At the DFT-r2SCAN level, SrAg₄In₂Al (R3̄m) shows an absorption cross section per unit volume of a small sphere in water from 400 to 700 nm of 15 μm²/μm³ and an absorption cross section per unit volume of a small sphere in water from 700 to 1350 nm of 3.7 μm²/μm³.

According to DFT-r2SCAN, NiSiTe (Pca2₁) has an ε2 at 3 eV excluding the intraband (Drude) term of 28 and an ε2 at 5 eV excluding the intraband (Drude) term of 9.2.

According to DFT-r2SCAN, AgMg₃Se₄ (Pm3̄m) has a formation energy from the elements of -1.11 eV per atom.

According to r2SCAN+U, Tl2MnOsO6 (Fm-3m) has a net magnetization of 0.00 μ_B/atom.

At the DFT-HSE06 level, Tm2(C2O4)3·6H2O (P-1) (remark: 4f levels left out) shows a calculated direct band gap of 5.28 eV.

According to DFT-r2SCAN, Mg₁₄HfCu (Amm2) has a hafnium 5d density of states at the Fermi energy per eV per hafnium atom of 1.84 and a copper 3d density of states at the Fermi energy per eV per copper atom of 0.11.

At the r2SCAN+rVV10 level, Cs₂Li₂SiSe₄ (P1̄) shows a formation energy relative to the convex hull of 0.0 meV atom⁻¹, a cohesion energy of 3.54 eV per atom and a density of 3.93 g/cm^3.

At the DFT-r2SCAN level, LuNi₂SiH (Cmcm) shows a lightness (L*) of 72, a color coordinate a* of 0.00, a b* of 3 and a CIE 1976 a,b chroma of 3.